Computed values

According to r2SCAN+rVV10, the reaction PH3(g) → PH2* + H* (dissociative adsorption) at two neighbouring top atoms (bare C and bare C) on diamond (111) face with all other surface sites capped by H atoms (0.88 nm² surface cell) (remark: its electronic state is in doubt) has a Bader charge on the reacting P atom in the transition state of 1.25 e and a Bader charge on the reacting H atom in the transition state of -0.28 e.